First-principles data

Compound & Symmetry & System & Method & Remark & Result & measured \\
\hline
TaNbO$_{4}$ & I4$_{1}$md & - & r2SCAN & - & mass per unit volume 7.92 g/cm^3; decomposition energy (negative if stable) 81 meV atom⁻¹; E$_{coh}$ 7.09 eV atom⁻¹ & - \\
SrFeAlTiN$_{2}$ (110) surface & P2$_{1}$/m & - & PBEsol & - & electron work function 3.53 eV & - \\
Ni$_{3}$Ti$_{5}$Cl$_{24}$ & C2/m & element: Ti & r2SCAN+U+V & - & average U value from linear response theory with r²SCAN 4.23 eV; mean linear-response V (metal–ligand, r2SCAN) 0.19 eV & - \\
Sr$_{2}$Y$_{2}$CP$_{2}$ & P4/nmm & - & r2SCAN & the magnetic order is undecided & total magnetic moment per atom 0.05 μB/atom & - \\
TiRu$_{3}$B$_{2}$ & Pnma & - & r2SCAN & - & volume per atom 11.2 Å^3/atom & - \\
Tm$_{5}$OsTe$_{4}$ & I4/mmm & - & r2SCAN+rVV10 & - & mass per unit volume 9.56 g/cm^3; total density of states (TDOS) at E$_{F}$ 0.329 per eV per atom & - \\
MoRu2Cu & Cmcm & - & r2SCAN & the magnetic order is undecided & total magnetic moment per atom 0.14 μB/atom & - \\
FePt6Cu & Fm-3m & - & r2SCAN & - & calculated bandgap energy 0.00 eV & - \\
ZrNi$_{3}$P & I4/mmm & - & r2SCAN+rVV10 & - & enthalpy of formation -0.67 eV atom⁻¹ & - \\
pyrite-type germanium oxide & - & - & r2SCAN & - & calculated minimum direct band gap 1.93 eV & GeO2 (rutile, P42/mnm): band gap = 4.68 eV \\
CaCu$_{3}$O$_{4}$ & Pm$\bar{3}$n & - & r2SCAN+U, by a search for non-collinear orders & - & total magnetization from a noncollinear calculation 0.00 μB per formula unit & - \\
Ni$_{2}$InSb$_{3}$ & P2$_{1}$ & - & r2SCAN+rVV10 & - & total magnetic moment per atom 0.00 μB/atom & - \\
Ti$_{2}$Mo$_{3}$Al$_{5}$ & P2$_{1}$/m & - & r2SCAN & - & calculated bandgap energy 0.00 eV & - \\
Hf3Si5 & I41/amd & - & r2SCAN & - & total magnetic moment per atom 0.00 μB/atom & - \\
Ni2VSb & P63/mmc & - & r2SCAN & - & enthalpy of formation -0.12 eV atom⁻¹ & - \\
KBa$_{3}$Sr$_{4}$Ta$_{2}$V$_{6}$O$_{24}$ & R$\bar{3}$m & - & r2SCAN & - & FM stabilisation energy against the most favourable competing order 22 meV per magnetic atom & - \\
Mg3FeInN4 & P21/c & - & r2SCAN & - & mass per unit volume 4.50 g/cm^3; E$_{coh}$ 4.03 eV atom⁻¹ & - \\
NaCdP & P63/mmc & - & r2SCAN & - & mass per unit volume 4.08 g/cm^3; decomposition energy (negative if stable) 57 meV atom⁻¹; E$_{coh}$ 2.24 eV atom⁻¹ & - \\
IrCuSi$_{2}$ & P2$_{1}$/m & - & r2SCAN & - & mass per unit volume 9.08 g/cm^3; E$_{coh}$ 5.42 eV atom⁻¹; total density of states (TDOS) at E$_{F}$ 0.361 per eV per atom & - \\
MnZn2As2 & R-3m & - & r2SCAN & - & bulk modulus B$_{0}$ 72 GPa & - \\
Ag2BiGeO5 & P21/c & - & r2SCAN+rVV10 & - & volume per atom 14.4 Å^3/atom & - \\
Au$_{2}$VSb & P2$_{1}$/m & - & r2SCAN+rVV10 & - & total magnetic moment per atom 0.00 μB/atom & - \\
Mn$_{3}$CoIr$_{4}$ & P6$_{3}$/mmc & - & r2SCAN & - & max. atomic moment 3.56 μ_B; magnetic polarization J 0.00 T; magnitude of the spin polarisation P at the Fermi energy 0.00 %; FM stabilisation energy against the most favourable competing order -263 meV per magnetic atom & - \\
Mg$_{3}$MoN$_{4}$ (11$\bar{1}$) surface & C2 & - & r2SCAN & - & surface energy per unit area 1.50 J m⁻² & - \\